When a lattice Si atom given an initial recoil energy in Si₂N₂O (sinoite-type, c < b < a setting, N_3O_1 site, 200-atom supercell, 0 K, PKA direction ~3° from [010], 31° from a nearest-neighbour bond direction, impact parameter 0.9 Å to the N atom 1.5 Å ahead, one run with a 51.4 eV PKA) is calculated with RPBE on r2SCAN geometries (remark: not checked against measurements), the energy stored in the relaxed damage is 13.23 eV.